Simulation summary

Ni₃Fe [P4/nmm, no. 129], Ni-site Pd (site 1 of 3), Pd doping level: 8.33% | PBEsol | density of states within about 0.4 eV of the Fermi level: 1.310 states/eV per atom | spin polarisation near the Fermi level: -47.03 % | net spin moment of the cell: 17.07 μB | largest spin moment on one atom: 2.486 μB